Calculated properties

r²SCAN predicts that MgNb2Co2 in P4/mbm has a shortest Nb–Co distance of 2.55 Å and a shortest Mg–Co distance of 2.79 Å. r²SCAN gives SrIn5Ga in P4/mmm a shortest In–Ga distance of 2.93 Å, an In–In nearest-neighbor distance of 3.13 Å and a shortest Sr–In distance of 3.38 Å. r²SCAN gives C1 La2 Ru2 Zn2 in C2/m, no. 12 a shortest Ru–C distance of 1.87 Å, a shortest Ru–Zn distance of 2.57 Å and a shortest La–C distance of 2.76 Å. r²SCAN gives Ni2 Pt3 Zn1 in P4/mmm, no. 123 a shortest Ni–Pt distance of 2.61 Å and a shortest Pt–Zn distance of 2.67 Å. r²SCAN predicts that Cs4CdU3O12 in Im-3m has a shortest U–O distance of 1.95 Å, a shortest Cd–O distance of 2.44 Å and a shortest Cs–O distance of 3.11 Å. r²SCAN predicts that Co1 Mo1 Ni4 in C2/m, no. 12 has a Ni–Ni nearest-neighbor distance of 2.48 Å, a shortest Co–Ni distance of 2.49 Å and a shortest Mo–Ni distance of 2.51 Å. r2SCAN+rVV10 gives Bi1 Te1 Y2 in R-3m, no. 166 a shortest Y–Bi distance of 3.10 Å and a shortest Y–Te distance of 3.12 Å. r²SCAN gives Al3 Ca2 Si4 in Cmc2_1, no. 36 a Si–Si nearest-neighbor distance of 2.44 Å, a shortest Al–Si distance of 2.59 Å, a shortest Ca–Al distance of 3.11 Å and a shortest Ca–Si distance of 3.13 Å. r²SCAN predicts that Al2 Co1 Y1 in Cmcm, no. 63 has a shortest Co–Al distance of 2.45 Å and a shortest Y–Co distance of 2.77 Å. r2SCAN+rVV10 predicts that Ca1 Cd1 Cl6 Rb2 in Fm-3m, no. 225 has a shortest Cd–Cl distance of 2.59 Å, a shortest Ca–Cl distance of 2.66 Å and a shortest Rb–Cl distance of 3.71 Å. r2SCAN+U predicts that Tm2V2O7 in Fd-3m has a shortest V–O distance of 1.93 Å and a shortest Tm–O distance of 2.14 Å. r²SCAN gives Al3 Ti2 Zn1 in Cmmm, no. 65 an Al–Al nearest-neighbor distance of 2.72 Å, a shortest Ti–Al distance of 2.73 Å and a shortest Ti–Zn distance of 2.77 Å. r²SCAN predicts that Ag7 Ca3 Mg2 in R-3m, no. 166 has a shortest Mg–Ag distance of 2.80 Å, an Ag–Ag nearest-neighbor distance of 2.82 Å, a shortest Ca–Ag distance of 3.27 Å and a shortest Ca–Mg distance of 3.33 Å. r²SCAN predicts that Pd8Al2Ge in C2/m has a shortest Pd–Al distance of 2.43 Å and a shortest Pd–Ge distance of 2.49 Å. r²SCAN predicts that K2Sr2PuO6 in C2/m has a shortest Pu–O distance of 2.05 Å, a shortest Sr–O distance of 2.48 Å and a shortest K–O distance of 2.75 Å. r2SCAN+rVV10 gives Br12 Ca3 Cs4 Na1 in Im-3m, no. 229 a shortest Ca–Br distance of 2.81 Å, a shortest Na–Br distance of 2.84 Å and a shortest Cs–Br distance of 3.99 Å.